As4 Ni4 Ta5 in I4/m, #87 was studied in r2SCAN meta-GGA, where its N_5d(E_F) of Ta in states/(eV·Ta atom) equals 0.53, its N_3d(E_F) of Ni in states/(eV·Ni atom) equals 0.46, its N_4s(E_F) of As in states/(eV·As atom) equals 0.012 and its N_4p(E_F) of As in states/(eV·As atom) equals 0.086. C1 Co1 Sr1 in P21/c, #14 was studied in r2SCAN meta-GGA, where its N_4d(E_F) of Sr in states/(eV·Sr atom) equals 0.12, its N_3d(E_F) of Co in states/(eV·Co atom) equals 0.18 and its N_2p(E_F) of C in states/(eV·C atom) equals 0.059. Within r2SCAN meta-GGA, La2Zn2Ge3 in Cmcm is found to have a N_5d(E_F) of La in states/(eV·La atom) of 0.60, a N_4f(E_F) of La in states/(eV·La atom) of 0.13, a N_3d(E_F) of Zn in states/(eV·Zn atom) of 0.013, a N_4s(E_F) of Ge in states/(eV·Ge atom) of 0.054 and a N_4p(E_F) of Ge in states/(eV·Ge atom) of 0.34. Within r2SCAN+rVV10, Ir1 La3 Sb1 in Pnma, #62 is found to have a N_5d(E_F) of La in states/(eV·La atom) of 0.62, a N_4f(E_F) of La in states/(eV·La atom) of 0.056, a N_5d(E_F) of Ir in states/(eV·Ir atom) of 0.14, a N_5s(E_F) of Sb in states/(eV·Sb atom) of 0.011 and a N_5p(E_F) of Sb in states/(eV·Sb atom) of 0.094. Within r2SCAN meta-GGA, Ca2Cu7Ga3 in P2/m is found to have a N_3d(E_F) of Ca in states/(eV·Ca atom) of 0.46, a N_3d(E_F) of Cu in states/(eV·Cu atom) of 0.12, a N_4s(E_F) of Ga in states/(eV·Ga atom) of 0.056 and a N_4p(E_F) of Ga in states/(eV·Ga atom) of 0.61. C3 Pt2 Ti5 in R-3m, #166 was studied in r2SCAN meta-GGA, where its N_3d(E_F) of Ti in states/(eV·Ti atom) equals 0.88, its N_5d(E_F) of Pt in states/(eV·Pt atom) equals 0.33 and its N_2p(E_F) of C in states/(eV·C atom) equals 0.10. Within r2SCAN meta-GGA, La3 Pd1 Rh8 in R-3m, #166 is found to have a N_5d(E_F) of La in states/(eV·La atom) of 0.33, a N_4f(E_F) of La in states/(eV·La atom) of 0.052, a N_4d(E_F) of Rh in states/(eV·Rh atom) of 0.97 and a N_4d(E_F) of Pd in states/(eV·Pd atom) of 0.37. Within r2SCAN meta-GGA, In1 Pd3 Ti2 in P-3m1, #164 is found to have a N_3d(E_F) of Ti in states/(eV·Ti atom) of 1.72, a N_4d(E_F) of Pd in states/(eV·Pd atom) of 0.29, a N_5s(E_F) of In in states/(eV·In atom) of 0.034 and a N_5p(E_F) of In in states/(eV·In atom) of 0.42. Ru1 Sn2 Ti6 in P-62m, #189 was studied in r2SCAN meta-GGA, where its N_3d(E_F) of Ti in states/(eV·Ti atom) equals 1.24, its N_4d(E_F) of Ru in states/(eV·Ru atom) equals 0.39, its N_5s(E_F) of Sn in states/(eV·Sn atom) equals 0.009 and its N_5p(E_F) of Sn in states/(eV·Sn atom) equals 0.14. Mn4 Ti1 Zr1 in C2/m, #12 was studied in r2SCAN meta-GGA, where its N_4d(E_F) of Zr in states/(eV·Zr atom) equals 0.50, its N_3d(E_F) of Ti in states/(eV·Ti atom) equals 0.57 and its N_3d(E_F) of Mn in states/(eV·Mn atom) equals 0.34. Ni8 Rh6 Zn1 in P-1, #2 was studied in r2SCAN meta-GGA, where its N_3d(E_F) of Ni in states/(eV·Ni atom) equals 0.97, its N_4d(E_F) of Rh in states/(eV·Rh atom) equals 0.97 and its N_3d(E_F) of Zn in states/(eV·Zn atom) equals 0.020. Within r2SCAN+rVV10, Bi2 Sb1 Y3 in P-3m1, #164 is found to have a N_4d(E_F) of Y in states/(eV·Y atom) of 0.14, a N_6s(E_F) of Bi in states/(eV·Bi atom) of 0.00, a N_6p(E_F) of Bi in states/(eV·Bi atom) of 0.088, a N_5s(E_F) of Sb in states/(eV·Sb atom) of 0.00 and a N_5p(E_F) of Sb in states/(eV·Sb atom) of 0.070. Within r2SCAN meta-GGA, Sc2Ni4Zn5 in Fmmm is found to have a N_3d(E_F) of Sc in states/(eV·Sc atom) of 1.14, a N_3d(E_F) of Ni in states/(eV·Ni atom) of 0.43 and a N_3d(E_F) of Zn in states/(eV·Zn atom) of 0.014. Within r2SCAN meta-GGA, Au1 C2 Sb1 Sc4 in P-6m2, #187 is found to have a N_3d(E_F) of Sc in states/(eV·Sc atom) of 0.46, a N_5d(E_F) of Au in states/(eV·Au atom) of 0.045, a N_2p(E_F) of C in states/(eV·C atom) of 0.060, a N_5s(E_F) of Sb in states/(eV·Sb atom) of 0.012 and a N_5p(E_F) of Sb in states/(eV·Sb atom) of 0.31. Within r2SCAN meta-GGA, Bi2 Mg8 Rh1 in C2/m, #12 is found to have a N_4d(E_F) of Rh in states/(eV·Rh atom) of 0.39, a N_6s(E_F) of Bi in states/(eV·Bi atom) of 0.019 and a N_6p(E_F) of Bi in states/(eV·Bi atom) of 0.12. Within r2SCAN meta-GGA, Al6 C3 N2 in R-3m, #166 is found to have a N_3p(E_F) of Al in states/(eV·Al atom) of 0.016, a N_2p(E_F) of C in states/(eV·C atom) of 0.12 and a N_2p(E_F) of N in states/(eV·N atom) of 0.005. Within r2SCAN meta-GGA, Y3AlSi3 in Cmcm is found to have a N_4d(E_F) of Y in states/(eV·Y atom) of 0.73, a N_3p(E_F) of Al in states/(eV·Al atom) of 0.15 and a N_3p(E_F) of Si in states/(eV·Si atom) of 0.19. Within r2SCAN meta-GGA, Ca1 Ga4 Pd8 in I4/mmm, #139 is found to have a N_3d(E_F) of Ca in states/(eV·Ca atom) of 0.16, a N_4d(E_F) of Pd in states/(eV·Pd atom) of 0.22, a N_4s(E_F) of Ga in states/(eV·Ga atom) of 0.045 and a N_4p(E_F) of Ga in states/(eV·Ga atom) of 0.34. Pu2RhCu3 in R-3m was studied in r2SCAN meta-GGA, where its N_6d(E_F) of Pu in states/(eV·Pu atom) equals 0.47, its N_5f(E_F) of Pu in states/(eV·Pu atom) equals 1.43, its N_4d(E_F) of Rh in states/(eV·Rh atom) equals 0.31 and its N_3d(E_F) of Cu in states/(eV·Cu atom) equals 0.097. Within r2SCAN meta-GGA, Co6 Nb1 Ti5 in Immm, #71 is found to have a N_3d(E_F) of Ti in states/(eV·Ti atom) of 0.82, a N_4d(E_F) of Nb in states/(eV·Nb atom) of 1.34 and a N_3d(E_F) of Co in states/(eV·Co atom) of 0.26. As1 Ga1 N2 V4 in P-6m2, #187 was studied in r2SCAN meta-GGA, where its N_3d(E_F) of V in states/(eV·V atom) equals 0.95, its N_4s(E_F) of Ga in states/(eV·Ga atom) equals 0.023, its N_4p(E_F) of Ga in states/(eV·Ga atom) equals 0.13, its N_4s(E_F) of As in states/(eV·As atom) equals 0.013, its N_4p(E_F) of As in states/(eV·As atom) equals 0.15 and its N_2p(E_F) of N in states/(eV·N atom) equals 0.079. H2 Pa1 Te1 in Pmmn, #59 was studied in r2SCAN meta-GGA, where its N_6d(E_F) of Pa in states/(eV·Pa atom) equals 0.041, its N_5f(E_F) of Pa in states/(eV·Pa atom) equals 0.30, its N_1s(E_F) of H in states/(eV·H atom) equals 0.00, its N_5s(E_F) of Te in states/(eV·Te atom) equals 0.00 and its N_5p(E_F) of Te in states/(eV·Te atom) equals 0.006. Within r2SCAN meta-GGA, Fe2 Mn1 Pd5 in Pbam, #55 is found to have a N_3d(E_F) of Mn in states/(eV·Mn atom) of 0.13, a N_3d(E_F) of Fe in states/(eV·Fe atom) of 0.80 and a N_4d(E_F) of Pd in states/(eV·Pd atom) of 0.14. Within r2SCAN meta-GGA, As1 B2 V5 in I4/mcm, #140 is found to have a N_3d(E_F) of V in states/(eV·V atom) of 0.49, a N_2p(E_F) of B in states/(eV·B atom) of 0.039, a N_4s(E_F) of As in states/(eV·As atom) of 0.003 and a N_4p(E_F) of As in states/(eV·As atom) of 0.017.